Simulation summary

Q: What does DFT (PBEsol) give for L12 titanium trialuminide (under uniaxial strain of -2% in the [110] direction)?
A: The lowest optical phonon frequency at Γ (imaginary shown as negative) is 262.2 cm^-1.

Task: estimate the DFT (PBEsol) result for MgCaLi$_2$Br$_6$ [R3].
Answer: lowest optical phonon frequency at Γ (imaginary shown as negative) 59.49 cm^-1

Task: estimate the DFT-LDA result for Ti$_3$Te$_4$ [P6$_3$/m].
Answer: lowest optical phonon frequency at Γ (imaginary shown as negative) 62.20 cm^-1

Q: What does DFT (PBEsol) give for NpFe2Si2 [I4/mmm] (+4.5% biaxial strain in the (001) plane)?
A: The lowest optical phonon frequency at Γ (imaginary shown as negative) is 96.48 cm^-1.

Q: What does DFT (PBEsol) give for Zr2Rh2GaAl [P-6m2]?
A: The lowest optical phonon frequency at Γ (imaginary shown as negative) is 88.65 cm^-1.

Q: What does EAM (force field) give for Ag$_4$Pt$_7$ [C2/m]?
A: The lowest optical phonon frequency at Γ (imaginary shown as negative) is 55.10 cm^-1.

Q: What does PET-MAD-S 1.6 (machine-learned potential) give for Cu$_3$Au$_2$Ca$_2$ [C2/m]?
A: The lowest optical phonon frequency at Γ (imaginary shown as negative) is 56.91 cm^-1.

Q: What does MACE-MPA-0 (machine-learned potential) give for CuMn$_7$N$_2$ [P4/mmm]?
A: The lowest optical phonon frequency at Γ (imaginary shown as negative) is 111.2 cm^-1.